Hf2PbC MAX phase by Eliashberg theory (on r2SCAN's linear response, with PBEsol's spin-orbit correction) => Sommerfeld constant from r2SCAN with any spin-orbit coupling correction included 4.93 mJ/(mol K²), anisotropic Migdal–Eliashberg critical temperature T_c (r²SCAN, SOC-corrected where applicable) 0.5 K, λ_ep 0.41, superconducting transition temperature from isotropic Eliashberg theory 0.4 K, clean-limit λ_L (r2SCAN, SOC-corrected where applicable) 47 nm, coherence length ξ of the defect-free superconductor from r2SCAN, with any correction for spin-orbit interaction 1848 nm